ωB97M-V/SMD//B3LYP-D4 with no outer waters predicts that aqueous-phase [Cr(C2H7NO)(C2H8NO)(OH)(H2O)2]3+ (octahedral, quartet, ligand bound by 2 alcohol OH and 1 amine N, protonated at amine N and coordinated alcohol O ×2; ligand, in any protonation state: ethanolamine) has a spin population ρ_s(Cr) of 2.94.
HISS predicts that a carbon self-interstitial in cubic diamond (carbon) (M_tot = 0 μ_B at q = 0, M_tot = 1 μ_B at q = -1) (remark: the spin is unsure; may be a broken-symmetry spin state; this method missed its lab check) has a (0/1-) defect level above the top of the valence band of 4.80 eV and a (0/1-) defect level below the bottom of the conduction band of 1.22 eV.
r2SCAN+rVV10 on r2SCAN geometries gives the recoil ejection of HfCl2 from the surface of amorphous HfO2 with 6.7 OH per nm², then with OH replaced by Cl at 3.3 per nm² (whole-group outward normal kick of HfCl2 (shared ligands counted), surface bonds 5 Hf-O + 2 Cl-Hf, Hf depth 3.39 Å below the highest atom, 1.19 nm² cell at 0 K) (remark: not checked against measurements; a learned potential made the glass) an unrelaxed removal energy of neutral HfCl2 (all atoms fixed) of 21.04 eV.
r²SCAN gives an In atom (with a share of the trapped electrons; neighbours O at 2.11, 2.16, 2.20 and 2.21 Å; nearest metal In at 2.71 Å; 2.74 Å from the defect) at interstitial H (charge -1; as a hydroxyl; nearest metals Zn at 2.4 Å, Zn at 2.7 Å, In at 2.7 Å, In at 2.9 Å and In at 2.9 Å) in a-InGaZnO (In:Ga:Zn = 3:1:1) (remark: not checked against measurements; a learned potential made the glass; metals trap two of the electrons, and in HSE06 such forms are almost never as stable as charge +1; includes a lasting rearrangement of the glass; without the cell's charged background, about 0.2 eV higher per unit of positive charge; with the core hole its sign may differ) an initial-state contribution to the In 1s binding energy shift from the average over In atoms in the defect-free film of 0.41 eV and an initial-state indium 1s core-electron binding energy minus that of the same atom without the defect of 0.47 eV.
binary-encounter-Bethe (BEB) theory on G0W0 levels//ωB97X-D3(BJ) gives gaseous LaCl2(OSiMe3) (name: dichloro(trimethylsiloxo)lanthanum) (remark: not checked against measurements) a total electron impact ionisation cross-section at 100 eV of 26.0 Å², a total electron impact ionisation cross-section at 200 eV of 20.2 Å², a total electron impact ionisation cross-section at 500 eV of 11.6 Å² and a total electron impact ionisation cross-section at 1000 eV of 7.00 Å².
ωB97X-D3(BJ) gives gaseous Mg(NEtMe)2 (name: bis(ethylmethylamido)magnesium) a zero-point vibrational energy (ZPVE) of 5.981 eV.
r2SCAN ΔSCF on r2SCAN+rVV10 geometries gives a Ru atom (in C6H8Ru; bonded to 4 C, and to O and 3 Ru of the surface) of reacted (benzene)(1,3-cyclohexadiene)ruthenium (split into C6H8Ru (on O and Ru) and C6H6 (with no bond to the surface)) on Ru(0001), with a quarter layer of O in hcp hollows (2×2) (coverage 0.99 per nm²) (remark: its lab check passed, but had no case like this; other products may be lower; less sure for a transition metal in a compound) a Ru 3d5/2 core-level binding energy relative to E_F (calibrated against one experimental peak) of 279.64 eV, a ruthenium 3d5/2 core-electron binding energy shift (ΔCEBE) from the same level in the substrate of -0.36 eV, a Ru 3d5/2 BE shift from the substrate line (initial-state part only) of -0.63 eV and a screening component of the substrate-referenced ruthenium 3d5/2 binding-energy shift of 0.27 eV.
rev-vdW-DF2 predicts that the reaction HfH(cyclo[CCHCHCHCH])Cl* → HfH(cyclo[CCHCHCHCH])* + Cl* on Hf/N-terminated HfN(100) (remark: this method missed its lab check) has an activation barrier relative to the adsorbed reactant of 1.07 eV.
r2SCAN+rVV10 predicts that perovskite KTaO3 ((111) film at 0% biaxial strain, space group Pm-3m) (remark: not checked against measurements) has an average K bond length of 2.816 Å, a shortest K–ligand distance of 2.816 Å, an effective coordination number of K of 12.0, a maximum displacement of potassium atoms from their ideal sites of 0.00 Å, an average Ta bond length of 1.991 Å and a shortest Ta–ligand distance of 1.991 Å.
r2SCAN+rVV10 gives an N atom (in C2H6N; bonded to 2 C, and to Ti of the surface; one of 2 alike) of the adsorbed product of the step Hf(NMe2)3* → Hf(NMe2)2* + NMe2* (earlier: Hf(NMe2)4 dissociates at its bond to NMe2) on bare anatase TiO2(101) (coverage 0.86 per nm²) (remark: the product may have lower forms) a length of the N–C bond of 1.45 Å, a length of the N-Ti bond to the substrate of 1.89 Å and a vertical position with respect to the top non-H surface atom prior to adsorption of 2.5 Å.
RPBE on r2SCAN geometries gives Ir in solid solution in cubic wolfram (space group #229) (remark: the same calculation in r2SCAN missed its lab check on differences between solutes) an equilibrium activation enthalpy of vacancy-assisted diffusion, with its most stable site as the zero of energy of 4.15 eV.
r2SCAN on r2SCAN+rVV10 geometries predicts that an N atom (bonded to 2 C and Ge; N-C 1.47 to 1.48 Å, N-Ge 1.89 Å) of intact adsorbed Ge(NMe2)4 on bare Cu(111) surface (1.14 nm⁻² coverage) (remark: the hole is probably overscreened in this small cell) has a N Bader charge (core-hole state, incl. hole charge) of -1.17 e and a ΔN_Bader of the adsorbate (core-hole state minus ground state, overestimates charge transfer) of 0.44.
DD-PBE0 on HSE06 geometries predicts that the complex formed by a tungsten-for-indium substitution and a magnesium-for-zinc substitution in monoclinic indium gallium zinc oxide (space group #10) (Ga and Zn ordered in rows, charge +2, spin 1/2, on the In site with 6 O at a mean 2.19 Å, about C1 symmetry, nucleus: O with 1 W at 2.01 Å, 1 Zn at 2.06 Å and 2 In at 2.22 to 2.24 Å, 2.01 Å from the atom with the most spin, the lower in isotropic coupling's size of 2 such) (remark: sensitive to the k-mesh) has an isotropic hyperfine interaction with the oxygen-17 nucleus of -3.44 MHz, a ¹⁷O anisotropic hfi parameter (A∥ − a)/2 of -5.16 MHz, a ¹⁷O quadrupole coupling constant of -0.98 MHz and a Voronoi spin population of the atom of 0.042 electrons.
LAK with a full core hole on r2SCAN geometries predicts that an O atom (neighbours In at 2.11 Å (which has 6 O), In at 2.11 Å (6 O), In at 2.27 Å (6 O), In at 2.64 Å (6 O)) in amorphous In2O3 (a-In2O3) (sample 5, generated by quenching, no defect introduced, smeared by 1 eV, energy axis anchored to the peak position measured for ZnO) (remark: not checked against measurements; a learned potential made the glass) has an O K-edge XAS peak cross-section (1st of 4 peaks) of 1.17 Mb, an O K-edge XAS intensity at the top of peak 2 of 4 (as a cross section) of 0.55 Mb, an absolute height of the 3rd of 4 oxygen K-edge absorption peaks of 0.70 Mb and a cross section at the 4th of 4 maxima in the O K-edge XANES of 0.33 Mb.
rev-vdW-DF2 gives the band of the bend of OH bonded to Si (mixed with the motion of the slab's own bonds; Si-O stretch of OH bonded to Si; the lower in wavenumber of 2 such; 2 modes per cell) at the reacting site before the step O-HfCl3* + MeNH2 → O-HfCl2(NHMe)* + HCl (earlier: HfCl4 binds at O-H and loses Cl as HCl) on hydroxylated (101) face of α-cristobalite SiO2 with 4.9 OH nm⁻² present as single silanols (cell area 1.6 nm²) (remark: such values missed their lab check in r2SCAN+rVV10; less sure, as it couples to atoms that were held) a mean harmonic wavenumber weighted by IR intensity of 847 cm⁻¹.
r2SCAN+rVV10 on rev-vdW-DF2 geometries gives an ordered monolayer of the thiol C11H22S (R-SH → RS* + ½ H2, R = undec-10-enyl) on bare Al(111) (3.63 molecules per nm², 1 per cell) (remark: not checked against measurements; a thicker slab binds a little more weakly) an energy change per molecule on reaction of the gas with the uncoated surface (negative if energy is released) of -2.03 eV.